Simulation summary

Within r²SCAN with HSE06 band edges, Al on Si's site in Ca2SiB2O7 (space group P-421m) (remark: further charges may be stable) is found to have an E$_{ZPL}$ (electron capture, initial charge 0) of 6.41 eV, a lattice reorganization energy λ (e⁻ capture, initial q = 0) of 1.32 eV, an average vibrational quantum for electron capture by a centre of charge 0 of 90 meV, a Huang–Rhys factor (lower bound) for electron capture in the 0 charge state of 14.7, a classical CC-diagram barrier to nonradiative electron trapping by a defect of charge 0 of 4.90 eV and a luminescence peak if a centre of charge 0 captures an electron radiatively of 5.09 eV.

Within r²SCAN with HSE06 band edges, a Na vacancy in Na$_{2}$UO$_{2}$(P$_{2}$O$_{7}$) (space group No. 33) (site 4a at 0.03 0.02 0) (remark: further charges may be stable) is found to have an E$_{ZPL}$ (electron capture, initial charge 0) of 2.77 eV, a lattice reorganization energy λ (e⁻ capture, initial q = 0) of 1.10 eV, an average vibrational quantum for electron capture by a centre of charge 0 of 87 meV, a Huang–Rhys factor (lower bound) for electron capture in the 0 charge state of 12.7, a classical CC-diagram barrier to nonradiative electron trapping by a defect of charge 0 of 0.63 eV and a luminescence peak if a centre of charge 0 captures an electron radiatively of 1.66 eV.